Computed values

According to DFT (r2SCAN), B3CrNb (space group Cmcm) has a C11 of 459 GPa, a C12 of 132 GPa, a C13 of 129 GPa, a C22 of 544 GPa, a C23 of 69.8 GPa and a C33 of 585 GPa.
According to DFT (r2SCAN), ν-BO3Sm has a C24 of -7.9 GPa, a C25 of -17.0 GPa, a C26 of -55.5 GPa, a C34 of -38.5 GPa, a C35 of -52.0 GPa and a C36 of -2.6 GPa.
According to DFT (r2SCAN), As6NiP2Ru3 (space group P2/m) has a C11 of 311 GPa, a C12 of 123 GPa, a C13 of 89.6 GPa, a C22 of 221 GPa, a C23 of 62.2 GPa and a C33 of 359 GPa.
At the DFT (r2SCAN) level, DyPdGa2 (space group Cmcm) shows a C11 of 189 GPa, a C12 of 68.9 GPa, a C13 of 96.0 GPa, a C22 of 187 GPa, a C23 of 63.3 GPa and a C33 of 155 GPa.